First-principles data

Formula & Symmetry & Method & Result \\
\hline
ScTiB4 & P6/mmm & r²SCAN+SOC & formation energy -1.0 eV per atom \\
tetragonal RhMo$_2$Nb$_2$Ta & No. 107 & optB88-vdW & density of states within about 0.4 eV of the Fermi level 0.712 states/eV per atom \\